Computed values

When trigonal CsGdW2O8 (#164) is calculated with DFT-r2SCAN, the effective density of valence states at 300 K is 1.4e+21 per cm³, the distance to the next valence band of its spin is 0.00 eV and the distance to the valence top of the other spin is 0.00 eV.